Computed values

With PET-MAD-S 1.6+D3(BJ) (machine-learned potential), we obtain for monoclinic Ru2GeSi [P21] (remark: without LO-TO splitting) a highest phonon wavenumber at q = 0 (without LO–TO splitting) of 403 cm⁻¹. With MACE-MPA-0 (machine-learned potential), we obtain for tetragonal platinum dibismuthide [I4/mmm] (remark: without LO-TO splitting) a highest phonon wavenumber at q = 0 (without LO–TO splitting) of 89 cm⁻¹. Calculations on rhombohedral K4BePAs [R3m] with DFT (PBE) (remark: without LO-TO splitting) yield a highest phonon wavenumber at q = 0 (without LO–TO splitting) of 810 cm⁻¹. Calculations on WMoO4 [Cm] with r²SCAN+D3(BJ) (remark: without LO-TO splitting) yield a highest phonon wavenumber at q = 0 (without LO–TO splitting) of 738 cm⁻¹. Calculations on rhombohedral Ti2Pt2GeSi [R3m] with DFT (PBEsol) (remark: without LO-TO splitting) yield a highest phonon wavenumber at q = 0 (without LO–TO splitting) of 326 cm⁻¹. Calculations on orthorhombic Sc3In2N5 [Immm] with DFT (PBE) (remark: without LO-TO splitting) yield a highest phonon wavenumber at q = 0 (without LO–TO splitting) of 585 cm⁻¹. Calculations on trigonal Hf3SeS5 [P31m] with PBE+D3(BJ) (remark: without LO-TO splitting) yield a highest phonon wavenumber at q = 0 (without LO–TO splitting) of 325 cm⁻¹. With MACE-MPA-0 (machine-learned potential), we obtain for monoclinic Fe4Ni [C2/m] (remark: without LO-TO splitting) a highest phonon wavenumber at q = 0 (without LO–TO splitting) of 248 cm⁻¹. Calculations on rhombohedral HfZrNi2Sn2 [R3m] with DFT-LDA (remark: without LO-TO splitting) yield a highest phonon wavenumber at q = 0 (without LO–TO splitting) of 240 cm⁻¹. Calculations on orthorhombic PdNiSi2 [Pmn21] with DFT (PBEsol) (remark: without LO-TO splitting) yield a highest phonon wavenumber at q = 0 (without LO–TO splitting) of 435 cm⁻¹. Calculations on rhombohedral CoCu3 [R-3m] with MEAM (force field) (remark: without LO-TO splitting) yield a highest phonon wavenumber at q = 0 (without LO–TO splitting) of 232 cm⁻¹. With PET-MAD-S 1.6 (machine-learned potential), we obtain for Ta3GeSi5 [C2] (remark: without LO-TO splitting) a highest phonon wavenumber at q = 0 (without LO–TO splitting) of 391 cm⁻¹. With PET-MAD-S 1.6 (machine-learned potential), we obtain for orthorhombic Si3GeSn2 [Imm2] (remark: without LO-TO splitting) a highest phonon wavenumber at q = 0 (without LO–TO splitting) of 438 cm⁻¹. With DFT (PBEsol), we obtain for tetragonal SrMgSe2 [P4/mmm] (remark: without LO-TO splitting) a highest phonon wavenumber at q = 0 (without LO–TO splitting) of 208 cm⁻¹. With PET-OMAD-S (machine-learned potential), we obtain for monoclinic Ga2Al3As3Sb2 [Cm] (remark: without LO-TO splitting) a highest phonon wavenumber at q = 0 (without LO–TO splitting) of 343 cm⁻¹. With DFT (PBE), we obtain for trigonal InGaAlAs3 [P3m1] (remark: without LO-TO splitting) a highest phonon wavenumber at q = 0 (without LO–TO splitting) of 346 cm⁻¹. With DFT (PBEsol), we obtain for TiCrN2 [P4/mmm] (remark: without LO-TO splitting) a highest phonon wavenumber at q = 0 (without LO–TO splitting) of 548 cm⁻¹. With DFT (PBEsol), we obtain for Pb6S5Se [P-3m1] (remark: without LO-TO splitting) a highest phonon wavenumber at q = 0 (without LO–TO splitting) of 231 cm⁻¹. Calculations on monoclinic MnFe5 [P2/m] with MACE-MPA-0 (machine-learned potential) (remark: without LO-TO splitting) yield a highest phonon wavenumber at q = 0 (without LO–TO splitting) of 236 cm⁻¹. With SevenNet-0 (machine-learned potential), we obtain for monoclinic Au3Cd2 [C2/m] (remark: without LO-TO splitting) a highest phonon wavenumber at q = 0 (without LO–TO splitting) of 120 cm⁻¹. Calculations on Zr3CN [R-3] with PET-OMat-S (machine-learned potential) (remark: without LO-TO splitting) yield a highest phonon wavenumber at q = 0 (without LO–TO splitting) of 544 cm⁻¹. Calculations on orthorhombic LaSeBr [Pnma] with PET-MAD-S 1.6 (machine-learned potential) (remark: without LO-TO splitting) yield a highest phonon wavenumber at q = 0 (without LO–TO splitting) of 169 cm⁻¹. Calculations on Zn5S2Te3 [R3m] with Stillinger-Weber (force field) (remark: without LO-TO splitting) yield a highest phonon wavenumber at q = 0 (without LO–TO splitting) of 413 cm⁻¹. Calculations on Li4BaP2 [I41/amd] with DFT (PBEsol) (remark: without LO-TO splitting) yield a highest phonon wavenumber at q = 0 (without LO–TO splitting) of 599 cm⁻¹.